crystal, space group, case, theory, remark, result
sapphire (Al2O3), -, "Zn_Al–V_O pair, in its lowest form at each charge", DFT (r2SCAN), not checked against measurements, "relaxation volume in charge state -1 with the Fermi level at the valence band maximum 2.7 Å³; relaxation volume in charge state -1 with the Fermi level at the conduction band minimum -5.3 Å³; strain derivative of the defect formation energy, dE_f/dε, for biaxial tension in the (001) plane, q = -1, E_F at the VBM -131 meV/%; strain derivative of the defect formation energy for uniaxial stress along [100] (tensile strain positive), charge state -1, E_F at the VBM, minimum over defect orientations -78 meV/%; maximum strain derivative of the defect formation energy over orientations, uniaxial tension along [100], charge state -1, Fermi level at the VBM -8 meV/%"
Ta2N, "P-31m, #162", "Br bound to the Ta vacancy, Br next to 7 Ta and 4 N", DFT (r2SCAN), "rough, from a coarse k-mesh", trace of the relaxation volume tensor 6.4 Å³